Computed values

Calculations on Al(CH3CH(CH2)CH3)3 adsorbed on Al-terminated RuAl(100) precovered with 6.2 CO per nm² (1.61 nm² cell) with rev-vdW-DF2 (remark: this method missed its lab check on clean surfaces; the layer rearranges into a higher form than its reference, and a lower one may exist; an adsorbed state may be short-lived) yield an adsorption energy E_ads (negative = bound) of -1.59 eV.

Calculations on Ir(Me-amd)(CO)2 adsorbed on Ir(111) precovered with 15.5 Zn per nm² (1.61 nm² cell, Me-amd: N,N'-dimethylacetamidinate) with rev-vdW-DF2 (remark: this method missed its lab check on clean surfaces) yield an adsorption energy E_ads (negative = bound) of -1.31 eV and a shift in adsorption energy vs. the clean surface (positive if weaker) of 2.08 eV.

Calculations on atomic Cl adsorbed on Si-terminated Mo3Si(110) precovered with 11.8 O per nm² (1.35 nm² cell) with optB88-vdW//rev-vdW-DF2 (remark: the same calculation in rev-vdW-DF2 missed its lab check on clean surfaces; the surface itself rearranges; the layer has a lower arrangement that the search missed) yield an adsorption energy E_ads (negative = bound) of -3.56 eV.

Calculations on aniline adsorbed on bare rutile GeO2(110) (coverage 0.93 per nm², intact) with r2SCAN+rVV10 (remark: depends on the slab's thickness) yield an adsorption energy (negative if bound) of -2.22 eV.

With rev-vdW-DF2, we obtain for N2H4 adsorbed on the (110) face of molybdenum with an existing adlayer of 2.3 acac/nm² (1.75 nm² cell, acac: acetylacetonate) (remark: this method missed its lab check on clean surfaces; the layer has a lower arrangement that the search missed) an adsorption energy E_ads (negative = bound) of -1.75 eV.

With r2SCAN+rVV10, we obtain for SiMe3Cl adsorbed on Ge(110), with one H on each top Ge atom (coverage 0.74 per nm², intact) (remark: not checked against measurements) an adsorption energy (negative if bound) of -0.30 eV.

With optB88-vdW//rev-vdW-DF2, we obtain for atomic Cl adsorbed on Si-terminated NbSi2(10-12) precovered with 13.7 O per nm² (1.53 nm² cell) (remark: the same calculation in rev-vdW-DF2 missed its lab check on clean surfaces; the surface itself rearranges; the layer rearranges into a lower form than its reference; the layer has a lower arrangement that the search missed; may include a further rebuilding of the surface) an adsorption energy E_ads (negative = bound) of -4.45 eV.

Calculations on Co(Me-amd)2 adsorbed on Co/Si-terminated CoSi(100) precovered with 14.1 Si per nm² (1.56 nm² cell, Me-amd: N,N'-dimethylacetamidinate) with rev-vdW-DF2 (remark: this method missed its lab check on clean surfaces; the surface itself rearranges) yield an adsorption energy E_ads (negative = bound) of -4.01 eV.

With r2SCAN+rVV10//rev-vdW-DF2, we obtain for Co(CO)4 adsorbed on Si-terminated CoSi2(111) precovered with 5.4 I per nm² (1.12 nm² cell) (remark: the same calculation in rev-vdW-DF2 missed its lab check on clean surfaces) an adsorption energy E_ads (negative = bound) of -1.51 eV and a shift in adsorption energy vs. the clean surface (positive if weaker) of 0.57 eV.

With ωB97M-V//r2SCAN+rVV10, we obtain for CoCp2 adsorbed on Si0.5Ge0.5(100), with OH on each dimer's Si and H on its Ge, on alternate sides of the row (coverage 0.82 per nm², intact) (remark: not checked against measurements; one random arrangement of the alloy) an adsorption energy (negative if bound) of -0.81 eV.

Calculations on Ti(CH3)Cl3(ads) on Al3Ti(110) (Al-term., 7.1 CH3/nm² preadsorbed) (1.4 nm² cell) with optB88-vdW//rev-vdW-DF2 (remark: the same calculation in rev-vdW-DF2 missed its lab check on clean surfaces; an adsorbed state may be short-lived; the layer has a lower arrangement that the search missed; the search may have missed a lower arrangement of the layer; the layer is metastable) yield an adsorption energy E_ads (negative = bound) of -0.51 eV.

With rev-vdW-DF2, we obtain for CO adsorbed on Al-terminated Ni2Al3(10-11) (remark: this method missed its lab check) an adsorption energy E_ads (negative = bound) of -1.40 eV and a formation energy E_f with respect to gaseous CH4, H2O and H2 of 1.35 eV.